Calculated properties

SnAl5 (C2/m) by SevenNet-0 (machine-learned potential) (remark: doubtful: it relaxed to a cell whose proportions differ from the given one's by over 8%) -> E_form 0.07 eV atom⁻¹
S2SnSr (Pmm2, #25) by PW91 -> E_form -1.51 eV atom⁻¹
AlAs3In3Sb (R3m, #160) by PBE+D3 -> E_form -0.24 eV atom⁻¹
Hf2SiGe (C2/m) by PBEsol -> E_form -0.54 eV atom⁻¹
HfNbO6Pb2 (P4mm, #99) by PBE -> E_form -2.20 eV atom⁻¹
BaF3K (Pm-3m, #221) by PBEsol -> E_form -2.92 eV atom⁻¹
CN3Nb4 (P-3m1, #164) by LDA (remark: doubtful: it includes the strain energy of another functional's geometry) -> E_form -1.24 eV atom⁻¹
Mg3ZnS4 (P3m1) by LDA -> E_form -1.35 eV atom⁻¹